First-principles data

Q: What does r2SCAN+rVV10, from the Fermi surface give for Hg₂SnSe₂ (space group R-3m)?
A: The mean plasma frequency is 4.89 eV.